GGA-PBEsol predicts that the (111) surface of W (Im-3m) (6.4 Å film) has an E_vac − EF of 4.17 eV. Measurements on it find a work function of 4.46 eV (single crystal, (111) face, field emission).
GGA-PBEsol predicts that trigonal Si₂CGe(112̄0) (P3m1) (5.2 Å film) has an E_vac − EF of 4.94 eV.
revPBE predicts that rock-salt hafnium nitride(001) (Fm3̄m) (4.5 Å film) has an E_vac − EF of 2.72 eV. When HfN (Fm-3m) is measured, the work function is 3.7 eV.
GGA-PBE predicts that gallium-I(010) (3.9 Å film) has an E_vac − EF of 4.04 eV. Experiment gives Ga (Cmce) a work function of 4.1 eV.
GGA-PBE gives a (001) thin film of niobium carbide (about 9 Å thick) an E_vac − EF of 3.56 eV.
r²SCAN predicts that trigonal nickel aluminum germanide Ni₉Al₂Ge(0001) (P3̄m1) (18.3 Å film) (remark: doubtful) has an E_vac − EF of 4.87 eV.
GGA-PBEsol gives the (100) surface of HfNi2Si2 (I4/mmm) (5.6 Å film) an E_vac − EF of 4.69 eV.
revPBE predicts that monoclinic In-Sn compound In₆Sn(100) (C2/m) (11.2 Å film) has an E_vac − EF of 3.79 eV.
GGA-PBE gives monoclinic platinum nickel germanide PtNiGe₂(010) (P2₁/m) (7.2 Å film) an E_vac − EF of 4.73 eV.
GGA-PBEsol predicts that tetragonal lanthanum dicarbide(100) (I4/mmm) (9.7 Å film) has an E_vac − EF of 2.90 eV.
GGA-PBEsol gives tetragonal Ru-Ni compound RuNi(101) (P4/mmm) (10.6 Å film) an E_vac − EF of 5.22 eV.
PW91 predicts that tetragonal scandium iridium silicide ScIrSi₃(100) (I4mm) (8.1 Å film) has an E_vac − EF of 4.44 eV.
GGA-PBE predicts that orthorhombic Ni₂PI(100) (Pmn2₁) (5.2 Å film) has an E_vac − EF of 5.26 eV.
revPBE predicts that a (111) thin film of Mg-Sc compound Mg₃Sc (about 8 Å thick) has an E_vac − EF of 3.61 eV.
GGA-PBE gives orthorhombic Sc-Ta-Al compound ScTaAl₂(100) (Pmn2₁) (7.6 Å film) an E_vac − EF of 3.40 eV.
DFT-LDA predicts that orthorhombic Ta₂AsP(010) (Imm2) (5.1 Å film) has an E_vac − EF of 4.59 eV.